Simulation summary

Fe1 Mn4 Ni15 in P4/mmm, Co_Ni defect (site 4 of 6), 6.67% Co by DFT-r2SCAN -> N(E) within ~0.4 eV of E_F 0.578 states/eV per atom, spin polarization near the Fermi level -38.83 %, total spin moment per cell 28.8 Bohr magnetons, largest local magnetic moment (spin contribution) 3.644 Bohr magnetons
Al8 Cu1 Pt1 Rh2 in C222 by DFT-HSE06 -> N(E) within ~0.4 eV of E_F 0.325 states/eV per atom